DFT results

Ge(100)-(2×1), SH + H on every dimer, non-alternating (all SH on the same side of the dimer row), reaction S-H* + MoO2Cl2 → S-MoO2Cl* + HCl (first ligand exchange), 1.28 nm² cell by HSE06-D3(BJ)//r2SCAN+rVV10 with a ωB97M-V cluster correction (remark: r2SCAN+rVV10 missed its lab check on barriers) → energy barrier measured from the adsorbed state 0.84 eV, E_TS relative to separated reactants 0.09 eV, E_b,rev referenced to the adsorbed products 0.40 eV, overall energy barrier including desorption (largest rise from any state to a later one) 0.84 eV
a-SiO2 with an OH site density of 4.1 sites/nm², reaction O-H* + Hf(OtBu)4 → O-Hf(OtBu)3* + tBuOH (Hf(OtBu)4 = tetrakis(tert-butoxo)hafnium) at a full inhibitor layer of bis(dimethylamino)dimethylsilane (bound by SiMe2(NMe2)2 + H* → SiC4H12N* + C2H7N; 2.1 per nm²), 1.45 nm² cell by rev-vdW-DF2//r2SCAN+rVV10 (remark: not checked against measurements; crowded by its periodic images; one patch of a glass that a learned potential made; the slab has a lower form) → reaction barrier from the adsorbed state 1.86 eV
a-TiO2 with an OH site density of 4.1 sites/nm², reaction C6H6N* + H2 → aniline + H* at a full inhibitor layer of aniline (bound by aniline + OH* → C6H6N* + H2O; 2.7 per nm²), 1.46 nm² cell by r2SCAN+rVV10 (remark: this method missed its lab check on layers' densities and losses; one patch of a glass that a learned potential made) → reaction barrier from the adsorbed state 1.13 eV, E_TS relative to the separated reactants 0.98 eV, reaction energy before product desorption, relative to the separated reactants 0.25 eV, energy of the separated products relative to the separated reactants 1.46 eV, E_des of the gaseous product 1.21 eV
a-Al2O3 with an OH site density of 7.2 sites/nm², reaction C3H9OSi* + H2 → C3H10OSi + H* at a full inhibitor layer of chlorotrimethylsilane (bound by SiMe3Cl + H* → SiC3H9* + HCl; 2.7 per nm²), 1.11 nm² cell by HSE06-D3(BJ)//r2SCAN+rVV10 (remark: r2SCAN+rVV10 missed its lab check on layers' densities and losses; one patch of a glass that a learned potential made; the slab has a lower form) → reaction barrier from the adsorbed state 1.65 eV, E_TS relative to the separated reactants 1.57 eV
bare (111) face of copper, reaction EtI → C2H4I* + H* (by C-H scission; EtI = iodoethane), 0.88 nm² cell by RPBE//r2SCAN+rVV10 (remark: r2SCAN+rVV10 missed its lab check on barriers; a lower path may exist) → reaction barrier from the adsorbed state 1.78 eV, E_TS relative to the separated reactants 1.97 eV
bare (0001) face of ruthenium, reaction HfCp(NMe2)3 → C11H22HfN3* + H* (by C-H scission; HfCp(NMe2)3 = (cyclopentadienyl)tris(dimethylamido)hafnium) at a full inhibitor layer of CF3COOH (bound by CF3COOH → C2O2F3* + ½ H2; 6.3 per nm²), 1.57 nm² cell by r2SCAN+rVV10 (remark: not checked against measurements; from a constrained structure, not a true saddle; the adsorbed precursor is ionized, so this holds only at about one per cell; the inhibitors move aside, over an unknown barrier) → reaction barrier from the adsorbed state 4.90 eV
β-Si3N4(0001) with mixed OH/NH termination (6.0 and 6.0 groups per nm², respectively), reaction O-H* + Hf(MeCp)2Me(OMe) → O-Hf(MeCp)2Me* + MeOH (Hf(MeCp)2Me(OMe) = methoxo(methyl)bis(methylcyclopentadienyl)hafnium), 1.50 nm² cell by optB88-vdW//r2SCAN+rVV10 (remark: r2SCAN+rVV10 missed its lab check on barriers; the slab has a lower form) → reaction barrier from the adsorbed state 0.78 eV, E_TS relative to the separated reactants -0.49 eV
hydroxylated monoclinic ZrO2 (-111) surface with a bridging OH density of 4.5 nm⁻², reaction MoO2Br2 → MoO2Br* + Br*, 1.33 nm² cell by HSE06-D3(BJ)//r2SCAN+rVV10 (remark: r2SCAN+rVV10 missed its lab check on barriers; an approximate top, which may be no true saddle; an unconfirmed saddle; includes a rearrangement of the surface; the adsorbed molecule has a nearly broken bond) → reaction barrier from the adsorbed state 0.02 eV
Cl-covered Ge(001)-2×1, reaction C (second layer) + Ge (top layer) → C (top layer) + Ge (second layer) (direct exchange between the top two layers; the two bonded atoms swap places directly, with no adatom or vacancy to help), 2.56 nm² cell by r2SCAN+rVV10 (remark: not checked against measurements) → activation barrier 2.57 eV, reverse reaction barrier 1.95 eV
otherwise H-covered Si(001)-2×1, reaction SiH2Cl2(g) → SiH2Cl* + Cl* (dissociative adsorption; SiH2Cl goes to the P atom and Cl to the Si atom) at the two atoms of one dimer (bare Si and bare P), 2.36 nm² cell by r2SCAN+rVV10 (remark: this method missed its lab check on barriers; a barrierless path may exist) → energy barrier measured from the adsorbed state 1.04 eV, E_TS relative to separated reactants 0.70 eV, reverse reaction barrier 1.40 eV, maximum uphill energy along the reaction pathway, from any state to any later one 1.04 eV
H-covered Si(001)-2×1 with rebonded SB steps, reaction Si3H8(g) + H* → Si2H5* + SiH4(g) (exchange with a surface group; the molecule's Si atom gives one of its own H atoms to the leaving group, and takes the surface's) at a surface Si atom that is rebonded to a step, 4.73 nm² cell by ωB97M-V//r2SCAN+rVV10 with a CCSD(T) cluster correction (remark: not checked against measurements) → energy barrier measured from the adsorbed state 1.87 eV, E_TS relative to separated reactants 1.30 eV, E_b,rev referenced to the adsorbed products 2.11 eV, overall energy barrier including desorption (largest rise from any state to a later one) 1.87 eV
otherwise Cl-covered Si(001) with a (2×1) reconstruction, reaction Cl* + H* → HCl(g) (recombinative desorption) at the two atoms of one dimer (Ge-Cl and Ge-H), 2.36 nm² cell by ωB97M-V//r2SCAN+rVV10 with a CCSD(T) cluster correction (remark: r2SCAN+rVV10 missed its lab check on barriers) → activation barrier 1.89 eV, E_b,rev referenced to the adsorbed products 0.25 eV, overall energy barrier including desorption (largest rise from any state to a later one) 2.09 eV